Simulation summary

* Ca2NiPdSn4 (Amm2): r2SCAN ΔHf -0.57 eV/atom
* Pd3Ag2Al (Cmmm): r2SCAN ΔHf -0.43 eV/atom
* RhIr3Al4 (I4/mmm): r2SCAN ΔHf -1.07 eV/atom
* Ca2Ag3AlSn4 (P-4m2): r2SCAN ΔHf -0.31 eV/atom
* MgFeB4 (Pbam): r2SCAN ΔHf -0.22 eV/atom
* La2MgPd2 (P4/mbm): r2SCAN ΔHf -0.74 eV/atom
* K2RuOF4 (Pbam): r2SCAN ΔHf -2.43 eV/atom
* Na3Gd(CO3)3 (Ama2): r2SCAN ΔHf -2.14 eV/atom
* La5Ru2Ga (I4/mcm): r2SCAN ΔHf -0.38 eV/atom
* Sc4MgAu5 (P4/mmm): r2SCAN ΔHf -0.81 eV/atom
* YCu2ScO2Se2 (P4mm): r2SCAN ΔHf -2.09 eV/atom
* Sr2LaSbO6 (R-3): r2SCAN ΔHf -2.84 eV/atom
* LiEuGe2 (Pnma): r2SCAN ΔHf -0.66 eV/atom
* NaBiCu2O4 (P4/nmm): r2SCAN ΔHf -1.09 eV/atom
* BaSrP2O7 (Pnma): r2SCAN ΔHf -3.02 eV/atom
* KNaSb2O4 (C2): r2SCAN ΔHf -1.62 eV/atom